First-principles data

Calculations on the (100) surface of NaAlSi (space group P4/nmm) (10.2 Å film) with RPBE+D3 yield a workfunction of 3.52 eV. Calculations on a nanosheet of HfTaTe4 with DFT-PBE yield a workfunction of 4.45 eV. Calculations on the (0001) face of hexagonal HfZr3 (space group P6_3/mmc, No. 194) (film thickness 7.6 Å) with DFT-PBEsol yield a workfunction of 4.36 eV. Calculations on an In substitutional on Sn in a sheet of tin monoxide (SnO) (5.56% In-doped) with DFT-PBEsol yield a workfunction of 4.80 eV. Calculations on the (111) face of antifluorite diberyllium boride (space group Fm-3m, No. 225) (film thickness 10.6 Å) with DFT-r2SCAN yield a workfunction of 4.54 eV. Calculations on the (0001) face of hexagonal Hg3Li (space group P6_3/mmc, No. 194) (film thickness 4.8 Å) with DFT-PBE yield a workfunction of 3.73 eV. Calculations on the (100) surface of IrRh2Sn (space group I4/mmm) (5.9 Å film) with DFT-r2SCAN yield a workfunction of 4.87 eV. With DFT-r2SCAN, we obtain for the (11-20) face of hexagonal AlCu (space group P-6m2, No. 187) (film thickness 8.3 Å) a workfunction of 4.16 eV.